[BEEF-vdW on rescaled rev-vdW-DF2 geometries] single Ru_Rh defect on a site 2.2 Å under the stepped (211) surface of Rh (remark: the same calculation in rev-vdW-DF2 missed its lab check on pure metals): substitution energy E_sub (Ru on the Rh site, elemental solid reference states) = 0.02 eV, E_segr from a like site at 4.5 Å depth to this site (negative if exothermic) = -0.03 eV
[RPBE on rescaled rev-vdW-DF2 geometries] S-substituted TaSi2(10-12) (Si-terminated, one Si → S, site depth 4.2 Å) (remark: the same calculation in rev-vdW-DF2 missed its lab check on pure metals): energy to replace one silicon atom with sulfur, using gaseous H2S minus H2 as the source and solid silicon as the sink = 1.24 eV
[rev-vdW-DF2] single Ni_Mo defect on a site 2.3 Å under the stepped (321) surface of Mo (remark: this method missed its lab check on pure metals): formation energy of substitutional Ni with respect to elemental solid Mo and ferromagnetic bulk Ni = 0.94 eV, E_segr from a like site at 4.0 Å depth to this site (negative if exothermic) = 0.12 eV
[r2SCAN+rVV10 on rescaled rev-vdW-DF2 geometries] substitutional Cl at a top-layer Al site of the Al/Co-terminated CoAl(110) surface, Cl moves off-site on relaxation (remark: the same calculation in rev-vdW-DF2 missed its lab check on pure metals; the slab may have a lower magnetic state): Cl-for-Al substitutional energy with μ(Cl) = E(HCl, gas) − ½E(H2, gas) and μ(Al) = E(solid Al) per atom = 1.44 eV, E_segr from a like site at 4.1 Å depth to this site (negative if exothermic) = -4.71 eV
[rev-vdW-DF2] Sn_Si defect 0.6 Å beneath the Ni-terminated (100) surface of δ-Ni2Si, c > a > b cell setting, Sn does not stay on the site when relaxed (remark: this method missed its lab check on pure metals; the clean slab may be magnetic): Sn-for-Si substitution energy vs. α-Sn(s) and Si(s) = 0.35 eV
[RPBE on rescaled rev-vdW-DF2 geometries] one Mo atom filling a monovacancy 3.6 Å beneath the Cu(100) surface (remark: the same calculation in rev-vdW-DF2 missed its lab check on pure metals): substitution energy E_sub (Mo on the Cu site, elemental solid reference states) = 1.79 eV, E_segr from a like site at 5.4 Å depth to this site (negative if exothermic) = 0.10 eV
[r2SCAN+rVV10 on rescaled rev-vdW-DF2 geometries] one Ni atom filling a monovacancy 3.9 Å beneath the Pd(100) surface (remark: the same calculation in rev-vdW-DF2 missed its lab check on pure metals; magnetic, but relaxed without spin): formation energy of substitutional Ni with respect to elemental solid Pd and ferromagnetic bulk Ni = 0.25 eV
[BEEF-vdW on rescaled rev-vdW-DF2 geometries] Ge_Ni defect 1.7 Å beneath the Ni/Si-terminated (111) surface of NiSi, indexed with b < a < c (remark: the same calculation in rev-vdW-DF2 missed its lab check on pure metals; metastable, as the impurity lies over 1 eV lower away from the site): E_f(Ge_Ni) vs. solid Ge and FM bulk Ni = 2.34 eV, E_segr from a like site at 4.0 Å depth to this site (negative if exothermic) = -0.57 eV
[r2SCAN+rVV10 on rescaled rev-vdW-DF2 geometries] F-substituted tetragonal WSi2(112) (Si-terminated, one Si → F, site depth 4.4 Å) (remark: the same calculation in rev-vdW-DF2 missed its lab check on pure metals): F-for-Si substitutional energy with μ(F) = E(HF, gas) − ½E(H2, gas) and μ(Si) = E(solid Si) per atom = 3.48 eV
[BEEF-vdW on rescaled rev-vdW-DF2 geometries] Ge_Ru in RuSi(110) (CsCl type, Ru/Si termination, depth 2.2 Å) (remark: the same calculation in rev-vdW-DF2 missed its lab check on pure metals; metastable, as a structure with a displaced host atom lies lower): substitution energy E_sub (Ge on the Ru site, elemental solid reference states) = 3.27 eV, E_segr from a like site at 4.2 Å depth to this site (negative if exothermic) = -0.88 eV
[rev-vdW-DF2] P_Ru in the first atomic plane of stepped Ru(10-15) (remark: this method missed its lab check on pure metals): ΔE for host + PH3(g) → host with P in place of one Ru + 3/2 H2(g) + Ru(s) = -2.70 eV, E_segr from a like site at 3.9 Å depth to this site (negative if exothermic) = -2.90 eV
[BEEF-vdW on rescaled rev-vdW-DF2 geometries] B substituting for one Si atom at a depth of 3.1 Å in Si-terminated C54 TiSi2(111), a < b < c setting, B relaxes off-site (remark: the same calculation in rev-vdW-DF2 missed its lab check on pure metals; the clean surface is partly reconstructed): ΔE for host + BH3(g) → host with B in place of one Si + 3/2 H2(g) + Si(s) = 0.63 eV, E_segr from a like site at 4.4 Å depth to this site (negative if exothermic) = 0.12 eV
[BEEF-vdW on rescaled rev-vdW-DF2 geometries] Ge placed in a single Ti vacancy 1.3 Å below the γ-TiAl(110) surface with Al termination, (hkl) based on the 4-atom cell (remark: the same calculation in rev-vdW-DF2 missed its lab check on pure metals): substitution energy E_sub (Ge on the Ti site, elemental solid reference states) = -0.13 eV, E_segr from a like site at 4.2 Å depth to this site (negative if exothermic) = -0.36 eV
[BEEF-vdW on rescaled rev-vdW-DF2 geometries] Hf in place of one Nb atom in the top plane of the Nb(110) surface (remark: the same calculation in rev-vdW-DF2 missed its lab check on pure metals): substitution energy E_sub (Hf on the Nb site, elemental solid reference states) = -0.13 eV, E_segr from a like site at 4.6 Å depth to this site (negative if exothermic) = -0.36 eV
[BEEF-vdW on rescaled rev-vdW-DF2 geometries] Br-substituted Al3Ti(110) (Al-terminated, one Al → Br, site depth 1.1 Å), Br moves off-site on relaxation (remark: the same calculation in rev-vdW-DF2 missed its lab check on pure metals): Br-for-Al substitutional energy with μ(Br) = E(HBr, gas) − ½E(H2, gas) and μ(Al) = E(solid Al) per atom = 0.73 eV, E_segr from a like site at 4.0 Å depth to this site (negative if exothermic) = -1.41 eV
[r2SCAN+rVV10 on rescaled rev-vdW-DF2 geometries] one I atom filling a single Ti vacancy 1.1 Å beneath the Si/Ti-terminated (0001) facet of Ti5Si3 (remark: the same calculation in rev-vdW-DF2 missed its lab check on pure metals; the slab may have a lower magnetic state; metastable, as a structure with a displaced host atom lies over 1 eV lower): I-for-Ti substitutional energy with μ(I) = E(HI, gas) − ½E(H2, gas) and μ(Ti) = E(solid Ti) per atom = 4.86 eV, E_segr from a like site at 3.8 Å depth to this site (negative if exothermic) = -1.10 eV
[RPBE on rescaled rev-vdW-DF2 geometries] Sn_Al defect 2.2 Å beneath the Al/Ir-terminated (110) surface of IrAl (remark: the same calculation in rev-vdW-DF2 missed its lab check on pure metals): Sn-for-Al substitution energy vs. α-Sn(s) and Al(s) = 2.53 eV, E_segr from a like site at 4.4 Å depth to this site (negative if exothermic) = -0.37 eV
[rev-vdW-DF2] B in place of one Ti atom 4.2 Å below the TiN(100) surface, B moves off-site on relaxation (remark: this method missed its lab check on pure metals; run without spin, though it may be magnetic): ΔE for host + BH3(g) → host with B in place of one Ti + 3/2 H2(g) + Ti(s) = 3.14 eV
[rev-vdW-DF2] Mo-substituted tetragonal MoSi2(112) (Si-terminated, one Si → Mo, site depth 0.5 Å) (remark: this method missed its lab check on pure metals; metastable, as a structure with a displaced host atom lies lower): substitution energy E_sub (Mo on the Si site, elemental solid reference states) = 1.78 eV, E_segr from a like site at 4.4 Å depth to this site (negative if exothermic) = -0.45 eV
[rev-vdW-DF2] one Cl atom filling a single Rh vacancy 2.3 Å beneath the Al/Rh-terminated (110) facet of RhAl (remark: this method missed its lab check on pure metals; metastable, as the impurity lies over 1 eV lower away from the site): Cl-for-Rh substitutional energy with μ(Cl) = E(HCl, gas) − ½E(H2, gas) and μ(Rh) = E(solid Rh) per atom = 4.22 eV, E_segr from a like site at 4.3 Å depth to this site (negative if exothermic) = -1.03 eV
[rev-vdW-DF2] one Ru atom filling a monovacancy 2.2 Å beneath the Ir(111) surface (remark: this method missed its lab check on pure metals): substitution energy E_sub (Ru on the Ir site, elemental solid reference states) = -0.29 eV, E_segr from a like site at 4.4 Å depth to this site (negative if exothermic) = -0.12 eV
[RPBE on rescaled rev-vdW-DF2 geometries] P in place of one Si atom 5.6 Å below the Si-terminated ZrSi2(021) surface, axes c < a < b (remark: the same calculation in rev-vdW-DF2 missed its lab check on pure metals): ΔE for host + PH3(g) → host with P in place of one Si + 3/2 H2(g) + Si(s) = -0.17 eV
[BEEF-vdW on rescaled rev-vdW-DF2 geometries] substitutional W at a top-layer Al site of the Al/Ni-terminated NiAl(110) surface (remark: the same calculation in rev-vdW-DF2 missed its lab check on pure metals): substitution energy E_sub (W on the Al site, elemental solid reference states) = 2.73 eV, E_segr from a like site at 4.2 Å depth to this site (negative if exothermic) = 0.28 eV
[RPBE on rescaled rev-vdW-DF2 geometries] one Ru dopant at a first-layer Pt lattice site of the Pt(111) slab (remark: the same calculation in rev-vdW-DF2 missed its lab check on pure metals): substitution energy E_sub (Ru on the Pt site, elemental solid reference states) = 0.69 eV, E_segr from a like site at 4.6 Å depth to this site (negative if exothermic) = 0.69 eV
[DFT (r2SCAN)] La at an Ta site in a-Ta2N, average over sites (remark: not checked against measurements; a learned potential made the glass): substitutional defect formation energy (bulk La and bulk Ta reservoirs) = 1.59 eV
[BEEF-vdW on rescaled rev-vdW-DF2 geometries] one P atom filling a single Pt vacancy 1.0 Å beneath the Si-terminated (011) facet of PtSi, c > a > b cell setting, P does not stay on the site when relaxed (remark: the same calculation in rev-vdW-DF2 missed its lab check on pure metals): ΔE for host + PH3(g) → host with P in place of one Pt + 3/2 H2(g) + Pt(s) = 1.24 eV, E_segr from a like site at 4.0 Å depth to this site (negative if exothermic) = -1.12 eV
[BEEF-vdW on rescaled rev-vdW-DF2 geometries] Ti in place of one Sc atom 4.8 Å below the Sc-terminated ScSi(010) surface, axes c < a < b (remark: the same calculation in rev-vdW-DF2 missed its lab check on pure metals): substitution energy E_sub (Ti on the Sc site, elemental solid reference states) = 0.40 eV
[RPBE on rescaled rev-vdW-DF2 geometries] one Ta atom filling a single Sc vacancy 2.6 Å beneath the Al/Sc-terminated (111) facet of Al3Sc (remark: the same calculation in rev-vdW-DF2 missed its lab check on pure metals): substitution energy E_sub (Ta on the Sc site, elemental solid reference states) = 0.67 eV, E_segr from a like site at 4.9 Å depth to this site (negative if exothermic) = -0.17 eV
[PBEsol on r2SCAN geometries] Au at an Ti site in a-Ti42C17N41, average over sites (remark: not checked against measurements; a learned potential made the glass): substitutional defect formation energy (bulk Au and bulk Ti reservoirs) = 5.36 eV
[DFT (r2SCAN)] Ir at an Zr site in a-Ru50Zr50, average over sites (remark: not checked against measurements; a learned potential made the glass; only 1 site gave a value): substitutional defect formation energy (bulk Ir and bulk Zr reservoirs) = 1.18 eV
[DFT (r2SCAN)] Y on Ta's site in amorphous Ta2N, mean over sites (remark: not checked against measurements; a learned potential made the glass): substitutional defect formation energy (bulk Y and bulk Ta reservoirs) = 0.27 eV
[RPBE on rescaled rev-vdW-DF2 geometries] O-substituted IrSi(011) (Si-terminated, one Si → O, site depth 1.5 Å), c > a > b cell setting, O does not stay on the site when relaxed (remark: the same calculation in rev-vdW-DF2 missed its lab check on pure metals; metastable, as the impurity lies lower away from the site): energy to replace one silicon atom with oxygen, using gaseous H2O minus H2 as the source and solid silicon as the sink = 3.70 eV, E_segr from a like site at 4.5 Å depth to this site (negative if exothermic) = -1.45 eV